DFT results

transition-state theory on rev-vdW-DF2 on r2SCAN+rVV10 geometries predicts that one molecule of CO₂ on a suspended monolayer h-BN membrane lacking one nitrogen atom and the three atoms bonded to it (all 6 pore-rim atoms replaced by oxygen) (remark: not checked against measurements; rough, by a factor of ten or more; no tunnelling) has a log10 of the rate of crossing the barrier through the sheet in s⁻¹ (per opening, from the gas at 1 bar, 25 °C) of -3.8 and a log10 of the rate of crossing the barrier through the sheet in s⁻¹ (per opening, from the gas at 1 bar, 400 °C) of 1.3. transition-state theory on rev-vdW-DF2 on r2SCAN+rVV10 geometries predicts that one H2S molecule on free-standing graphene with a six-atom hole (one ring) whose 6 rim atoms are replaced by O (remark: not checked against measurements; rough, by a factor of ten or more; no tunnelling) has a log10 of the rate of crossing the barrier through the sheet in s⁻¹ (per opening, from the gas at 1 bar, 25 °C) of -14.2 and a log10 of the rate of crossing the barrier through the sheet in s⁻¹ (per opening, from the gas at 1 bar, 400 °C) of -3.4. transition-state theory on RPBE-D3(0) on r2SCAN+rVV10 geometries predicts that a single Ar atom on a pristine freestanding h-BN monolayer (remark: not checked against measurements; bonds of the sheet break open; rough, by a factor of ten or more; no tunnelling) has a log10 of the rate of crossing the barrier through the sheet in s⁻¹ (per opening, from the gas at 1 bar, 25 °C) of -209.3 and a log10 of the rate of crossing the barrier through the sheet in s⁻¹ (per opening, from the gas at 1 bar, 400 °C) of -89.5. transition-state theory on RPBE-D3(0) on r2SCAN+rVV10 geometries gives one He atom on free-standing graphene with a Stone-Wales defect (remark: not checked against measurements; rough, by a factor of ten or more; no tunnelling) a log10 of the rate of crossing the barrier through the sheet in s⁻¹ (per opening, from the gas at 1 bar, 25 °C) of -88.8 and a log10 of the rate of crossing the barrier through the sheet in s⁻¹ (per opening, from the gas at 1 bar, 400 °C) of -35.7. transition-state theory on RPBE-D3(0) on r2SCAN+rVV10 geometries predicts that one selenium atom on free-standing single-layer hexagonal BN containing a single nitrogen vacancy (the relaxed defect's two sides differ, and one is called the upper) (remark: not checked against measurements; only between two bound sites, not for getting free; leaving the opening costs more; rough, by a factor of ten or more; no tunnelling) has a log10 of the rate of crossing the barrier through the sheet in s⁻¹ (from where it lands from above, 25 °C) of -48.4 and a log10 of the rate of crossing the barrier through the sheet in s⁻¹ (from where it lands from above, 400 °C) of -14.6.